We ran HSE06 on Be on Al's site next to Ti on Al's site in wurtzite AlN (P63mc) (charge -1, spin 1/2, about Cs symmetry, nucleus: Al with 4 N at 1.85 to 1.92 Å, 3.07 Å from the atom with the most spin, mean of 2 alike) (remark: the isotropic part lacks core polarization) and found that its isotropic ²⁷Al hyperfine coupling a is 4.42 MHz and its axial ²⁷Al hyperfine coupling b (A∥ = a + 2b) is 0.93 MHz.